Computed values

crystal	space group	theory	B0 [GPa]
RuBiFe2O6	R3	MACE-MPA-0 (machine-learned potential)	111